First-principles data

Compound; System; Functional; Remark; Reaction enthalpy at 298 K [eV]
reaction 3 Ir(EtCp)(cod)(g) + 5 SiH2Cl2(g) → Ir3Si5(s) + 3 cyclo[C(CHCH3)CHCHCHCH](g) + 3 CHCCCH(g) + 6 C2H2(g) + 21/2 H2(g) + 10 HCl(g); cod: 1,5-cyclooctadiene; ωB97M-V with measured sublimation enthalpies and rev-vdW-DF2's formation energy of the solid; this method missed its lab check; 33.29
IrF6 (g) + 3 SiH(CH3)3 (g) = Ir (s) + 3 SiF(CH3)3 (g) + 3 HF (g); -; CCSD(T) with measured sublimation enthalpies; -; -12.25
reaction Ru(MeCp)2(g) + 10/3 HCHO(g) → Ru(s) + 6 C2H2(g) + 10/3 CO(g) + 13/3 H2(g); -; ωB97M(2) with measured sublimation enthalpies; the same calculation in ωB97M-V missed its lab check; 13.45
reaction RhCp(CO)2(g) + 3/2 SiH2Cl2(g) → RhSi(s) + CpH(g) + 1/2 SiCl2(g) + 2 CO(g) + 2 HCl(g); -; CCSD(T) with measured sublimation enthalpies and rev-vdW-DF2's formation energy of the solid; -; 1.19